Calculated properties

When an O-site vacancy neighboring a F atom occupying an O lattice site in monoclinic HfO2 in P21/c, monoclinic (charge -1, on the O site with 4 Hf at 2.14 to 2.25 Å and the O site with 3 Hf at 2.04 to 2.14 Å, atom: F with 3 Hf at 2.11 to 2.25 Å and 4 O at 2.52 to 2.73 Å, part of the defect) is calculated with PBEsol ΔSCF on r²SCAN geometries (remark: such values missed their lab check, which had only other elements), the F 1s core-level binding energy shift relative to substitutional F on the O site in charge state +1 is -0.68 eV. We ran LAK on r²SCAN geometries on an O atom (bonded to 1 In, 1 Ga and 1 Zn; 3.02 Å from the defect) at interstitial H (charge -1; as H on metal; nearest metals Zn at 1.7 Å, In at 1.9 Å, Ga at 2.9 Å, Zn at 3.4 Å and Zn at 3.5 Å) in amorphous In-Ga-Zn oxide (In:Ga:Zn = 1:1:2) (remark: such values missed their lab check; a learned potential made the glass; usually not the lowest form at this charge; the sign means little, as η is near 1) and found that its oxygen-17 quadrupolar coupling C_Q is 3.13 MHz.